## a single Nb adatom at a B step (with a triangular microfacet) of Pd(111)
transition-state theory on RPBE with PBEsol's prefactor results
remark: the same calculation in r2SCAN+rVV10 missed its lab check on barriers; the adatom is metastable, as it's lower once it enters or rearranges the surface; the slab's magnetism may be an artefact; the prefactor is assumed, and may be tenfold off; only a scale, as the barrier is under 3 kT
frequency per pathway of exchange descent at the step edge at 25 °C: 2.3e+11 s⁻¹
frequency per pathway of exchange descent at the step edge at 100 °C: 4e+11 s⁻¹
frequency per pathway of exchange descent at the step edge at 250 °C: 7.8e+11 s⁻¹
frequency per pathway of exchange descent at the step edge at 400 °C: 1.1e+12 s⁻¹

## lone Hf adatom on stepped Al(111) at the B step (triangular microfacet)
transition-state theory on PBEsol with r²SCAN+rVV10's prefactor results
remark: the same calculation in r2SCAN+rVV10 missed its lab check on barriers; the adatom is metastable, as it's lower once it enters or rearranges the surface; the prefactor is assumed, and may be tenfold off; only a scale, as the barrier is under 3 kT
frequency per pathway of exchange descent at the step edge at 25 °C: 7.1e+11 s⁻¹
frequency per pathway of exchange descent at the step edge at 100 °C: 8.6e+11 s⁻¹
frequency per pathway of exchange descent at the step edge at 250 °C: 1.1e+12 s⁻¹
frequency per pathway of exchange descent at the step edge at 400 °C: 1.2e+12 s⁻¹

## Mg/Mg(0001), single adatom at a B-type step
transition-state theory on RPBE with r²SCAN+rVV10's prefactor results
remark: the same calculation in r2SCAN+rVV10 missed its lab check on barriers; the prefactor is assumed, and may be tenfold off; only a scale, as the barrier is under 3 kT
frequency per pathway of exchange descent at the step edge at 25 °C: 1.1e+12 s⁻¹
frequency per pathway of exchange descent at the step edge at 100 °C: 1.2e+12 s⁻¹
frequency per pathway of exchange descent at the step edge at 250 °C: 1.3e+12 s⁻¹
frequency per pathway of exchange descent at the step edge at 400 °C: 1.4e+12 s⁻¹

## isolated Pd adatom at a close-packed step edge of Mo(110)
transition-state theory on r²SCAN+rVV10 results
remark: this method missed its lab check on barriers; the slab's magnetism may be an artefact; the prefactor is assumed, and may be tenfold off
frequency per pathway of exchange descent at the step edge at 25 °C: 5.7e-07 s⁻¹
frequency per pathway of exchange descent at the step edge at 100 °C: 0.0028 s⁻¹
frequency per pathway of exchange descent at the step edge at 250 °C: 46 s⁻¹
frequency per pathway of exchange descent at the step edge at 400 °C: 10000 s⁻¹

## isolated W adatom at the A step of stepped Cu(111) (square microfacet)
transition-state theory on PBEsol with r²SCAN+rVV10's prefactor results
remark: the same calculation in r2SCAN+rVV10 missed its lab check on barriers; the adatom is metastable, as it's lower once it enters or rearranges the surface; the prefactor is assumed, and may be tenfold off; only a scale, as the barrier is under 3 kT
frequency per pathway of exchange descent at the step edge at 25 °C: 7e+11 s⁻¹
frequency per pathway of exchange descent at the step edge at 100 °C: 7.8e+11 s⁻¹
frequency per pathway of exchange descent at the step edge at 250 °C: 8.7e+11 s⁻¹
frequency per pathway of exchange descent at the step edge at 400 °C: 9.3e+11 s⁻¹

## a single Sn adatom at a B step (with a triangular microfacet) of Rh(111)
transition-state theory on r²SCAN+rVV10 with PBEsol's prefactor results
remark: this method missed its lab check on barriers; the slab's magnetism may be an artefact; the prefactor is assumed, and may be tenfold off
frequency per pathway of exchange descent at the step edge at 25 °C: 3700 s⁻¹
frequency per pathway of exchange descent at the step edge at 100 °C: 200000 s⁻¹
frequency per pathway of exchange descent at the step edge at 250 °C: 1.9e+07 s⁻¹
frequency per pathway of exchange descent at the step edge at 400 °C: 2.3e+08 s⁻¹

## lone Cr adatom on stepped Hf(0001) at the B step (triangular microfacet)
transition-state theory on r²SCAN+rVV10 with PBEsol's prefactor results
remark: this method missed its lab check on barriers; the slab's magnetism may be an artefact; the prefactor is assumed, and may be tenfold off
frequency per pathway of exchange descent at the step edge at 25 °C: 1.7 s⁻¹
frequency per pathway of exchange descent at the step edge at 100 °C: 440 s⁻¹
frequency per pathway of exchange descent at the step edge at 250 °C: 250000 s⁻¹
frequency per pathway of exchange descent at the step edge at 400 °C: 8.5e+06 s⁻¹

## isolated Cu adatom at the A step of stepped Au(111) (square microfacet)
transition-state theory on RPBE with r²SCAN+rVV10's prefactor results
remark: the same calculation in r2SCAN+rVV10 missed its lab check on barriers; the prefactor is assumed, and may be tenfold off; only a scale, as the barrier is under 3 kT
frequency per pathway of exchange descent at the step edge at 250 °C: 1.3e+11 s⁻¹
frequency per pathway of exchange descent at the step edge at 400 °C: 2.5e+11 s⁻¹

## lone Mn adatom on stepped Pt(111) at the B step (triangular microfacet)
transition-state theory on PBEsol results
remark: the same calculation in r2SCAN+rVV10 missed its lab check on barriers; the prefactor is assumed, and may be tenfold off
frequency per pathway of exchange descent at the step edge at 25 °C: 290 s⁻¹
frequency per pathway of exchange descent at the step edge at 100 °C: 29000 s⁻¹
frequency per pathway of exchange descent at the step edge at 250 °C: 5.5e+06 s⁻¹
frequency per pathway of exchange descent at the step edge at 400 °C: 1e+08 s⁻¹

## lone Ag adatom on stepped Ti(0001) at the B step (triangular microfacet)
transition-state theory on r²SCAN+rVV10 with PBEsol's prefactor results
remark: this method missed its lab check on barriers; the prefactor is assumed, and may be tenfold off
frequency per pathway of exchange descent at the step edge at 25 °C: 410000 s⁻¹
frequency per pathway of exchange descent at the step edge at 100 °C: 8.4e+06 s⁻¹
frequency per pathway of exchange descent at the step edge at 250 °C: 2.7e+08 s⁻¹
frequency per pathway of exchange descent at the step edge at 400 °C: 1.8e+09 s⁻¹

## lone Zn adatom on stepped Ag(111) at the B step (triangular microfacet)
transition-state theory on r²SCAN+rVV10 results
remark: this method missed its lab check on barriers; the prefactor is assumed, and may be tenfold off
frequency per pathway of exchange descent at the step edge at 25 °C: 4e+10 s⁻¹

## isolated Fe adatom at a close-packed step edge of Ir(100)
transition-state theory on r²SCAN+rVV10 results
remark: this method missed its lab check on barriers; the prefactor is assumed, and may be tenfold off
frequency per pathway of exchange descent at the step edge at 25 °C: 3.6e-16 s⁻¹
frequency per pathway of exchange descent at the step edge at 100 °C: 1.6e-10 s⁻¹
frequency per pathway of exchange descent at the step edge at 250 °C: 0.00043 s⁻¹
frequency per pathway of exchange descent at the step edge at 400 °C: 1.6 s⁻¹